Simulation summary

| formula | space group | case | functional | result |
|---|---|---|---|---|
| Au18Hf3Mn2Ta | I4mm | - | PBEsol+DMFT | largest persistent d-electron local moment in the paramagnet 3.845 μB; max. d-shell μ_inst 3.899 μB |
| CoPtPdCu | P4mm | - | PBEsol+DMFT | largest persistent d-electron local moment in the paramagnet 1.761 μB; max. d-shell μ_inst 1.953 μB |
| cadmoselite (CdSe) | - | Pd_{Cd} defect, 1 in 18 | PBEsol+DMFT | largest persistent d-electron local moment in the paramagnet 0.760 μB; max. d-shell μ_inst 1.055 μB |
| (001) CrSi surface | P4/nmm | 10.3 Å film | PBEsol+DMFT | largest persistent d-electron local moment in the paramagnet 2.981 μB; max. d-shell μ_inst 3.385 μB |
| chalcopyrite CdP2Si | - | vanadium-for-cadmium substitution, 1 in 10 | PBEsol+DMFT | largest persistent d-electron local moment in the paramagnet 2.875 μB; max. d-shell μ_inst 3.065 μB |
| MnCrIr6 | P-6m2 | - | PBEsol+DMFT | largest persistent d-electron local moment in the paramagnet 1.767 μB; max. d-shell μ_inst 2.667 μB; m*/m_band 1.872 |
| LaCo2AsN | Cmcm | - | PBEsol+DMFT | largest persistent d-electron local moment in the paramagnet 0.516 μB; max. d-shell μ_inst 1.556 μB; m*/m_band 1.752 |
| AlFeNi4 | C2/m | - | PBEsol+DMFT | largest persistent d-electron local moment in the paramagnet 2.123 μB; max. d-shell μ_inst 2.519 μB |
| CuFeSb | R3m | (11-20) surface, 8.1 Å film | PBEsol+DMFT | largest persistent d-electron local moment in the paramagnet 2.787 μB; max. d-shell μ_inst 2.894 μB |
| CoFeMn6 | P4/mmm | - | PBEsol+DMFT | largest persistent d-electron local moment in the paramagnet 0.696 μB; max. d-shell μ_inst 2.161 μB |
| (100) Co3Cr surface | I4/mmm | 3.5 Å film | PBEsol+DMFT | largest persistent d-electron local moment in the paramagnet 4.415 μB; max. d-shell μ_inst 4.492 μB |
| Ti2Nb2GaC3 | P63/mmc | Mn substituting for Ti, 25% Mn | PBEsol+DMFT | largest persistent d-electron local moment in the paramagnet 1.273 μB; max. d-shell μ_inst 2.288 μB |
| ZrNb2MoS8 | P3m1 | - | PBEsol+DMFT | largest persistent d-electron local moment in the paramagnet 0.294 μB; max. d-shell μ_inst 1.771 μB |
| Fe2Ge | - | slab cut parallel to the (110) plane, about 11 Å thick | PBEsol+DMFT | largest persistent d-electron local moment in the paramagnet 1.806 μB; max. d-shell μ_inst 2.363 μB; m*/m_band 3.950 |
| Fe2S2Tl | I4/mmm | - | PBEsol+DMFT | largest persistent d-electron local moment in the paramagnet 0.188 μB; max. d-shell μ_inst 1.793 μB; m*/m_band 1.325 |
| (101) AlCo5Ga4 surface | P4/mmm | 5.6 Å film | PBEsol+DMFT | largest persistent d-electron local moment in the paramagnet 1.051 μB; max. d-shell μ_inst 1.622 μB; m*/m_band 2.477 |